Calculated properties

OH/H co-terminated Ge(100)-(2×1), one of each per dimer, OH aligned on one side of the row, recoil ejection of H from the surface, 3.303 eV H recoil perpendicular to and away from the surface, site 0.66 Å below the outermost atom, 1 H–Ge surface bond, cell area 1.28 nm², 0 K, one run by r2SCAN molecular dynamics => upward displacement of the H atom at 2.27 fs 0.53 Å, upward displacement of the H atom at 5.27 fs 1.05 Å, upward displacement of the H atom at 9.77 fs 1.56 Å, upward displacement of the H atom at 16.11 fs 2.05 Å